[HSE06] InGaZnO4 [P2/m], magnesium-zinc pair (Mg_Zn–Zn_Ga), Ga and Zn ordered in rows, charge 0, spin 1/2, about C1 symmetry, nucleus: Ga with 5 O at 1.88 to 2.00 Å, 1.94 Å from the atom with the most spin (remark: the isotropic part lacks core polarization): principal ⁶⁹Ga hyperfine value (smallest in size) = -64.7 MHz, principal ⁶⁹Ga hyperfine value (middle in size) = -67.1 MHz, principal ⁶⁹Ga hyperfine value (largest in size) = -69.0 MHz
[HSE06] GaN, iron-hydrogen pair (Fe_Ga–H_i), charge 0, spin 2, about Cs symmetry, nucleus: Ga with 4 N at 1.92 to 1.96 Å, 3.25 Å from the atom with the most spin, mean of 2 alike (remark: the isotropic part lacks core polarization): principal ⁶⁹Ga hyperfine value (smallest in size) = 14.4 MHz, principal ⁶⁹Ga hyperfine value (middle in size) = 15.0 MHz, principal ⁶⁹Ga hyperfine value (largest in size) = 18.2 MHz
[HSE06] beta-Ga2O3 [C2/m], carbon-fluorine pair (C_O–F_O), charge 0, spin 1/2, on the O site with 3 Ga at a mean 1.91 Å and the O site with 3 Ga at a mean 1.87 Å, about C1 symmetry, nucleus: Ga with 3 O at 1.87 to 1.91 Å and 1 C at 1.89 Å, 1.89 Å from the atom with the most spin (remark: this charge is never the stable one; the isotropic part lacks core polarization): principal ⁶⁹Ga hyperfine value (smallest in size) = -168 MHz, principal ⁶⁹Ga hyperfine value (middle in size) = -185 MHz, principal ⁶⁹Ga hyperfine value (largest in size) = -189 MHz
[HSE06] sapphire (Al2O3), gallium incorporated on the aluminum sublattice, charge -1, spin 1/2, about C3 symmetry, nucleus: Ga with 6 O at 2.00 to 2.26 Å, part of the defect and with the most spin (remark: this charge is never the stable one; the isotropic part lacks core polarization): principal ⁶⁹Ga hyperfine value (smallest in size) = 9062 MHz, principal ⁶⁹Ga hyperfine value (middle in size) = 9062 MHz, principal ⁶⁹Ga hyperfine value (largest in size) = 9075 MHz
[HSE06] zinc-blende GaP [F-43m], O on P's site, charge 0, spin 1/2, about C3v symmetry, nucleus: Ga with 3 P at 2.36 Å, with the most spin (remark: the isotropic part lacks core polarization): principal ⁶⁹Ga hyperfine value (smallest in size) = 1581 MHz, principal ⁶⁹Ga hyperfine value (middle in size) = 1581 MHz, principal ⁶⁹Ga hyperfine value (largest in size) = 1824 MHz
[HSE06] GaAs, oxygen-vacancy pair (O_As–v_Ga), charge 0, spin 1, about Cs symmetry, nucleus: Ga with 4 As at 2.44 to 2.47 Å, 2.44 Å from the atom with the most spin, mean of 2 alike (remark: the isotropic part lacks core polarization): principal ⁶⁹Ga hyperfine value (smallest in size) = -19.8 MHz, principal ⁶⁹Ga hyperfine value (middle in size) = -23.7 MHz, principal ⁶⁹Ga hyperfine value (largest in size) = -25.1 MHz
[HSE06] rutile TiO2, gallium incorporated on the titanium sublattice, charge +1, spin 1, about Cs symmetry, nucleus: Ga with 6 O at 1.93 to 2.02 Å, part of the defect, 2.02 Å from the atom with the most spin (remark: the isotropic part lacks core polarization): principal ⁶⁹Ga hyperfine value (smallest in size) = -58.7 MHz, principal ⁶⁹Ga hyperfine value (middle in size) = -59.1 MHz, principal ⁶⁹Ga hyperfine value (largest in size) = -59.7 MHz